Calculated properties

amorphous InGaZnO4, In atom (bonded to 6 O at 2.07 to 2.28 Å), defect-free, quenched sample 2 | DFT (r2SCAN) (remark: such values missed their lab check, which had only other elements; a learned potential made the glass) | C_Q(¹¹⁵In) -150 MHz | electric field gradient asymmetry parameter 0.36